MnFeNi6 (space group P4/mmm) / r2SCAN / lowest plasma frequency of any direction 5.95 eV / highest plasma frequency of any direction 6.00 eV / plasma frequency along a 5.95 eV / plasma frequency along b 5.95 eV / plasma frequency along c 6.00 eV / root-mean-square Fermi velocity 5.97 10⁵ m/s
CdAlSbTe (space group R3m) / AMSET without the carriers' screening of phonons (r2SCAN's bands fitted to HSE06's, with spin-orbit coupling) / mobility of holes at 600 K by AMSET 60 cm²/(V s) / peak power factor with holes at 600 K by AMSET 16.1 μW/(cm K²) / Seebeck coefficient with 10¹⁹ holes per cm³ at 600 K by AMSET 323 μV/K / peak figure of merit with holes at 600 K for an assumed lattice 0.54 / mobility of holes at 600 K by AMSET along the second-best axis 75 cm²/(V s) / rate at which polar phonons scatter holes in the pure crystal at 600 K 60.2 per ps